Compound  Space group  System  Theory  Remark  Result
tin sesquisulfide  R-3  -  rev-vdW-DF2  -  electron effective mass 0.62 m_e
Nb-Ru-Al compound NbRu₆Al₅  Immm  (001) facet, 19.1 Å film  r2SCAN+SOC  doubtful: it includes the strain energy of another functional's geometry  surface energy 2.43 J/m2
Fe4CoGa  P4/mmm  -  r²SCAN  -  density of states within about 0.4 eV of the Fermi level 0.562 states/eV per atom; spin polarisation near the Fermi level -45.90 %; largest spin moment on one atom 2.915 μB
Ti-Cu-Al-Ga compound Ti₆CuAlGa  P-6  -  BEEF-vdW  -  formation energy -0.21 eV/atom